| Compound | System | Functional | Remark | Result |
|---|---|---|---|---|
| Si(CH₃)₂(OH)–OSiH₃ + H₂F₃⁻(aq) (Si–O cleavage, low-k SiCOH cluster model) | 3 further explicit waters, etchant at 1 mol/L, associative path | PBE0-D3(BJ)/SMD//B3LYP-D4 | this method missed its lab check | ΔGRC relative to isolated reactants (T = 25 °C) 18.5 kJ mol⁻¹; Gibbs free energy change at 25 °C from the separated reactants to transition state 1 (Si-F bond-forming step) 78.0 kJ mol⁻¹; Gibbs energy of the addition intermediate at 25 °C measured from the isolated reactants 68.0 kJ mol⁻¹; relative Gibbs energy of TS2 (Si-O cleavage and H transfer, 25 °C, separated reactants = 0) 72.0 kJ mol⁻¹; ΔG of the product complex vs. separated reactants (25 °C) 15.1 kJ mol⁻¹ |
| the aqueous cleavage of the Si-P bond of SiH2(OH)-PH2 (a cluster model of phosphorus-doped silicon) by HF with H3O⁺ | 3 further explicit waters, etchant at 1 mol/L, its parts already together, associative path | LC-ωPBE-D3(BJ)/SMD//B3LYP-D4 | this method missed its lab check | ΔGRC relative to isolated reactants (T = 25 °C) 24.8 kJ mol⁻¹; free energy of activation from the separated reactants to the first transition state at 25 °C (Si–F bond formation with 2 hydrogen transfers) 50.8 kJ mol⁻¹; ΔG(INT1, adduct) at 25 °C relative to separated reactants 16.4 kJ mol⁻¹; Gibbs free energy change from the isolated reactants to the second transition state (hydrogen transfer) at 25 °C 40.4 kJ mol⁻¹; G_rel of intermediate 2 (adduct, 25 °C, reference: reactants at infinite separation) 2.8 kJ mol⁻¹; ΔG(INT3, adduct) vs. separated reactants at 25 °C -7.7 kJ mol⁻¹ |
| Si-N bond-breaking reaction in wet etching of silicon nitride by aqueous F⁻ (cluster model Si(OH)₃-NH₂) | 6 further explicit waters, etchant at 1 mol/L, associative path | LC-ωPBE-D3(BJ)/SMD//B3LYP-D4 | this method missed its lab check | ΔGRC relative to isolated reactants (T = 25 °C) 12.2 kJ mol⁻¹; Gibbs free energy change at 25 °C from the separated reactants to transition state 1 (Si-F bond-forming step) 39.0 kJ mol⁻¹; Gibbs energy of the addition intermediate at 25 °C measured from the isolated reactants 4.5 kJ mol⁻¹; ΔG_TS2 relative to the free reactants (Si-N breaking, T = 25 °C) 11.4 kJ mol⁻¹; ΔG of the product complex vs. separated reactants (25 °C) -27.0 kJ mol⁻¹ |
| acid hydrolysis of the Si–C bond in the low-k organosilicate cluster model Si(OH)₃-CH₃ by aqueous H₃O⁺ | 2 further explicit waters, etchant at 1 mol/L, dissociative path | ωB97M-V/C-PCM//B3LYP-D4 | this method missed its lab check; probably too high, as the hydronium must stay beside the bond | ΔGRC relative to isolated reactants (T = 25 °C) 21.0 kJ mol⁻¹; Gibbs energy of the first transition state relative to the separated reactants (Si-C breaks and H transfer, 25 °C) 158.8 kJ/mol; Gibbs energy of the first intermediate relative to the separated reactants (with the bond broken and nothing in its place, 25 °C) 112.3 kJ/mol; Gibbs free energy of the second intermediate (bond cleaved, nothing in its place) relative to the separated reactants at 25 °C 130.5 kJ mol⁻¹; TS3 free energy relative to infinitely separated reactants (Si–O bond-forming step with 2 H transfers, T = 25 °C) 130.7 kJ mol⁻¹; ΔG of the product complex vs. separated reactants (25 °C) -54.9 kJ mol⁻¹ |
| Si–O bond scission by water in the low-k SiOCH cluster model Si(CH₃)(OH)₂–OSiH₃ under aqueous conditions | 4 further explicit waters, in pure water, associative path | ωB97M-V/SMD//B3LYP-D4 | this method missed its lab check | ΔGRC relative to isolated reactants (T = 25 °C) 12.4 kJ mol⁻¹; free energy of activation from the separated reactants to the first transition state at 25 °C (Si–O bond formation with 2 hydrogen transfers) 99.6 kJ mol⁻¹; Gibbs energy of the addition intermediate at 25 °C measured from the isolated reactants 99.0 kJ mol⁻¹; relative Gibbs energy of TS2 (Si-O cleavage and H transfer, 25 °C, separated reactants = 0) 101.4 kJ mol⁻¹; ΔG of the product complex vs. separated reactants (25 °C) 26.6 kJ mol⁻¹ |
| aqueous Ge(OGeH₃)(OH)₂-OGeH₃ + HF + H₃O⁺ reaction (Ge–O cleavage, GeO₂ cluster model) | 3 further explicit waters, etchant at 1 mol/L, its parts already together, associative path | LC-ωPBE-D3(BJ)/SMD//B3LYP-D4 | this method missed its lab check | ΔGRC relative to isolated reactants (T = 25 °C) 17.2 kJ mol⁻¹; first transition-state free energy with respect to infinitely separated reactants (germanium–fluorine bond formation and hydrogen transfer, 25 °C) 35.8 kJ mol⁻¹; ΔG(INT1, adduct) at 25 °C relative to separated reactants 9.3 kJ mol⁻¹; G_rel of intermediate 2 (adduct, 25 °C, reference: reactants at infinite separation) 7.5 kJ mol⁻¹; ΔG_TS2 relative to the free reactants (Ge-O breaking, T = 25 °C) 17.7 kJ mol⁻¹; ΔG of the product complex vs. separated reactants (25 °C) 10.3 kJ mol⁻¹ |
| the aqueous cleavage of the Si-O bond of Si(OH)3-OSi(OH)3 (a cluster model of SiO2) by H3PO4 | 3 further explicit waters, etchant at 1 mol/L, associative path | ωB97M-V/SMD//B3LYP-D4 | this method missed its lab check | ΔGRC relative to isolated reactants (T = 25 °C) 4.3 kJ mol⁻¹ |
| aqueous cleavage of the Si-H bond of SiH2(NH2)-H (a cluster model of hydrogen-rich nitride or polysilazane) by F⁻ | 3 further explicit waters, etchant at 1 mol/L, associative path | r2SCAN-D4/SMD//B3LYP-D4 | this method missed its lab check | ΔGRC relative to isolated reactants (T = 25 °C) 25.9 kJ mol⁻¹; Gibbs free energy change at 25 °C from the separated reactants to transition state 1 (Si-F bond-forming step) 41.1 kJ mol⁻¹; ΔG(INT1, adduct) at 25 °C relative to separated reactants 32.2 kJ mol⁻¹; Gibbs free energy change from the isolated reactants to the second transition state (hydrogen transfer) at 25 °C 37.1 kJ mol⁻¹; G_rel of intermediate 2 (adduct, 25 °C, reference: reactants at infinite separation) 23.7 kJ mol⁻¹; free-energy change at 25 °C on going from the isolated reactants to the third transition state (formation of the Si-O bond) 55.2 kJ mol⁻¹ |